DFT results

Compound; Symmetry; Theory; Result
VFeCo2; No. 123; r²SCAN; "volume magnetization μ0M 0.74 T; degree of spin polarisation at the Fermi energy -93 %"
NbCo4Cu; F-43m; r²SCAN; "volume magnetization μ0M 0.90 T; degree of spin polarisation at the Fermi energy -56 %"
Rb2GaVF6; R-3m; r2SCAN+U; volume magnetization μ0M 0.14 T
Ca2V(HPO4)2(PO4)·H2O; No. 15; r2SCAN+U; volume magnetization μ0M 0.096 T
ScFe22B6; Fm-3m; r²SCAN; "volume magnetization μ0M 2.02 T; degree of spin polarisation at the Fermi energy -56 %"
EuNpN3; No. 74; r²SCAN; "volume magnetization μ0M 1.15 T; degree of spin polarisation at the Fermi energy 93 %"
KNaMnS3; No. 63; r2SCAN+rVV10; "volume magnetization μ0M 0.24 T; degree of spin polarisation at the Fermi energy 100 %"
VRhIrPt; Pmmm; r²SCAN; "volume magnetization μ0M 0.12 T; degree of spin polarisation at the Fermi energy 42 %"
UIrB3; No. 194; r²SCAN; "volume magnetization μ0M 0.31 T; degree of spin polarisation at the Fermi energy 76 %"
Fe5Pd; No. 65; r²SCAN; "volume magnetization μ0M 2.26 T; degree of spin polarisation at the Fermi energy -55 %"
Nb12VAl3; No. 47; r²SCAN; "volume magnetization μ0M 0.035 T; degree of spin polarisation at the Fermi energy -9 %"
MnCo3H4; Pm-3m; r²SCAN; "volume magnetization μ0M 1.58 T; degree of spin polarisation at the Fermi energy 0.0 %"
nickel arsenate; No. 64; r2SCAN+U; volume magnetization μ0M 0.17 T
BaV2Cl6; No. 162; r2SCAN+U+rVV10; volume magnetization μ0M 0.29 T
CaScSn; No. 62; r²SCAN; "volume magnetization μ0M 0.14 T; degree of spin polarisation at the Fermi energy 100 %"
Be2MnF6; No. 15; r2SCAN+U; volume magnetization μ0M 0.55 T
GdCu4Au; No. 216; r²SCAN; "volume magnetization μ0M 0.95 T; degree of spin polarisation at the Fermi energy -29 %"
Cs3Rb2PuO6; No. 12; r²SCAN; volume magnetization μ0M 0.044 T
Fr3Pu2Cl8; P-1; r2SCAN+rVV10; volume magnetization μ0M 0.27 T
La2MgN; Imma; r2SCAN+rVV10; "volume magnetization μ0M 0.022 T; degree of spin polarisation at the Fermi energy 13 %"
Ba2NiPaO6; No. 225; r2SCAN+U; "volume magnetization μ0M 0.080 T; degree of spin polarisation at the Fermi energy 100 %"
Ta2Mn5AlB2; No. 127; r²SCAN; "volume magnetization μ0M 0.74 T; degree of spin polarisation at the Fermi energy -46 %"
Np3PuO8; Pm-3m; r²SCAN; volume magnetization μ0M 0.51 T
La5Pb3C; No. 193; r²SCAN; "volume magnetization μ0M 0.046 T; degree of spin polarisation at the Fermi energy -46 %"